Calculated properties

formula, symmetry, system, functional, computed band gap [eV]
GeSe0.75Te0.25, Pnma, random alloy, HSE06, 1.18